Simulation summary

Experimentally, Fe8N (I4/mmm) has a density of 7.41 g/cm³ (α''). At the r²SCAN level, tetragonal iron nitride Fe₈N (I4/mmm) shows a calculated density of 7.58 g/cm3, an energy relative to competing phases of -27 meV atom⁻¹, a cohesive energy per atom of 4.74 eV/atom and a DOS at the Fermi level of 0.36 per eV per atom.